DFT results

GGA-PBEsol run on Au cluster with 3 atoms on H-covered Si(111), at one H per top Si atom, putative ground state, reactive adsorption included (remark: the same calculation in r2SCAN+rVV10 missed its lab check; it reacts with the surface, and a lower structure may well be missing) finished: binding energy per atom against isolated adatoms (positive if bound) = 1.27 eV, energy per atom relative to the bulk metal = 0.96 eV, binding energy per atom against free atoms (positive if bound) = 2.77 eV